Calculated properties

formula	symmetry	method	remark	result
BaV4O9	P2/c	r2SCAN+U	without scattering by spins	a-axis lattice thermal conductivity κ_lat at 300 K (r2SCAN+U, phonon BTE) 2.28 W m⁻¹ K⁻¹; lattice thermal conductivity along the b axis at 300 K (BTE, r2SCAN+U) 4.46 W m⁻¹ K⁻¹; κph ∥ c (300 K, BTE, r2SCAN with Hubbard U) 4.40 W m⁻¹ K⁻¹; largest principal value of the r2SCAN+U BTE lattice thermal conductivity tensor at 300 K 4.46 W m⁻¹ K⁻¹; r2SCAN+U BTE mean phonon thermal conductivity at 300 K neglecting phonon-isotope scattering 3.59 W m⁻¹ K⁻¹
Mn2FeCr3O8	R-3m	r2SCAN+U	without scattering by spins	a-axis lattice thermal conductivity κ_lat at 300 K (r2SCAN+U, phonon BTE) 26.15 W m⁻¹ K⁻¹; lattice thermal conductivity along the b axis at 300 K (BTE, r2SCAN+U) 26.15 W m⁻¹ K⁻¹; κph ∥ c (300 K, BTE, r2SCAN with Hubbard U) 26.19 W m⁻¹ K⁻¹; largest principal value of the r2SCAN+U BTE lattice thermal conductivity tensor at 300 K 26.19 W m⁻¹ K⁻¹; r2SCAN+U BTE mean phonon thermal conductivity at 300 K neglecting phonon-isotope scattering 26.26 W m⁻¹ K⁻¹
lithium hexafluoromanganate(IV)	P4_2/mnm	r2SCAN+U	without scattering by spins	a-axis lattice thermal conductivity κ_lat at 300 K (r2SCAN+U, phonon BTE) 3.71 W m⁻¹ K⁻¹; lattice thermal conductivity along the b axis at 300 K (BTE, r2SCAN+U) 3.71 W m⁻¹ K⁻¹; κph ∥ c (300 K, BTE, r2SCAN with Hubbard U) 2.91 W m⁻¹ K⁻¹; largest principal value of the r2SCAN+U BTE lattice thermal conductivity tensor at 300 K 3.71 W m⁻¹ K⁻¹; r2SCAN+U BTE mean phonon thermal conductivity at 300 K neglecting phonon-isotope scattering 3.45 W m⁻¹ K⁻¹
TiSiO3	C2/m	r2SCAN+U+rVV10	without scattering by spins	a-axis lattice thermal conductivity κ_lat at 300 K (r2SCAN+U, phonon BTE) 23.43 W m⁻¹ K⁻¹; lattice thermal conductivity along the b axis at 300 K (BTE, r2SCAN+U) 20.98 W m⁻¹ K⁻¹; κph ∥ c (300 K, BTE, r2SCAN with Hubbard U) 18.82 W m⁻¹ K⁻¹; r2SCAN+U BTE mean phonon thermal conductivity at 300 K neglecting phonon-isotope scattering 21.30 W m⁻¹ K⁻¹; largest principal value of the r2SCAN+U BTE lattice thermal conductivity tensor at 300 K 23.44 W m⁻¹ K⁻¹
CaAg2O4	I41/a	r2SCAN+U	-	a-axis lattice thermal conductivity κ_lat at 300 K (r2SCAN+U, phonon BTE) 10.93 W m⁻¹ K⁻¹; lattice thermal conductivity along the b axis at 300 K (BTE, r2SCAN+U) 10.93 W m⁻¹ K⁻¹; κph ∥ c (300 K, BTE, r2SCAN with Hubbard U) 12.25 W m⁻¹ K⁻¹; largest principal value of the r2SCAN+U BTE lattice thermal conductivity tensor at 300 K 12.25 W m⁻¹ K⁻¹; thermal-conductivity-weighted median phonon mean free path Λ50 at 300 K (Boltzmann transport, r2SCAN with Hubbard U) 51.2 nm; r2SCAN+U BTE mean phonon thermal conductivity at 300 K neglecting phonon-isotope scattering 11.47 W m⁻¹ K⁻¹
K2NiO2	I4/mmm	r2SCAN+U	without scattering by spins	a-axis lattice thermal conductivity κ_lat at 300 K (r2SCAN+U, phonon BTE) 3.26 W m⁻¹ K⁻¹; lattice thermal conductivity along the b axis at 300 K (BTE, r2SCAN+U) 3.26 W m⁻¹ K⁻¹; κph ∥ c (300 K, BTE, r2SCAN with Hubbard U) 4.81 W m⁻¹ K⁻¹; largest principal value of the r2SCAN+U BTE lattice thermal conductivity tensor at 300 K 4.81 W m⁻¹ K⁻¹; r2SCAN+U BTE mean phonon thermal conductivity at 300 K neglecting phonon-isotope scattering 3.81 W m⁻¹ K⁻¹
LN-type zinc metatitanate	-	r2SCAN+U	-	a-axis lattice thermal conductivity κ_lat at 300 K (r2SCAN+U, phonon BTE) 5.25 W m⁻¹ K⁻¹; lattice thermal conductivity along the b axis at 300 K (BTE, r2SCAN+U) 5.25 W m⁻¹ K⁻¹; κph ∥ c (300 K, BTE, r2SCAN with Hubbard U) 5.91 W m⁻¹ K⁻¹; largest principal value of the r2SCAN+U BTE lattice thermal conductivity tensor at 300 K 5.91 W m⁻¹ K⁻¹; thermal-conductivity-weighted median phonon mean free path Λ50 at 300 K (Boltzmann transport, r2SCAN with Hubbard U) 34.1 nm; r2SCAN+U BTE mean phonon thermal conductivity at 300 K neglecting phonon-isotope scattering 5.51 W m⁻¹ K⁻¹
Ga2UO6	P-31m	r2SCAN+U	-	a-axis lattice thermal conductivity κ_lat at 300 K (r2SCAN+U, phonon BTE) 12.83 W m⁻¹ K⁻¹; lattice thermal conductivity along the b axis at 300 K (BTE, r2SCAN+U) 12.83 W m⁻¹ K⁻¹; κph ∥ c (300 K, BTE, r2SCAN with Hubbard U) 14.15 W m⁻¹ K⁻¹; largest principal value of the r2SCAN+U BTE lattice thermal conductivity tensor at 300 K 14.15 W m⁻¹ K⁻¹; thermal-conductivity-weighted median phonon mean free path Λ50 at 300 K (Boltzmann transport, r2SCAN with Hubbard U) 59.2 nm; r2SCAN+U BTE mean phonon thermal conductivity at 300 K neglecting phonon-isotope scattering 13.30 W m⁻¹ K⁻¹